Calculated properties

a bilayer of MoSSe (S-Mo-Se from the bottom) on MoSSe (Se-Mo-S from the bottom) midway between AbA BcB and AbA CaC stacking, sites lettered from the bottom, anions in capitals, doped by two symmetric gates, carriers at 300 K, atoms held fixed by r2SCAN+rVV10 (remark: not checked against measurements) => electronic free energy relative to AbA BcB stacking at an electron density of 3×10¹³ cm⁻² 15.76 meV per unit cell
parallel bilayer of MoSe2 on WSe2 midway between AbA BcB and AbA CaC stacking, stacking listed bottom to top, anions in uppercase, strained to a common in-plane lattice constant, symmetric dual-gate doping, electronic temperature 300 K, fixed atomic positions by rev-vdW-DF2 (remark: not checked against measurements) => electronic free energy relative to AbA BcB stacking at an electron density of 3×10¹³ cm⁻² 16.90 meV per unit cell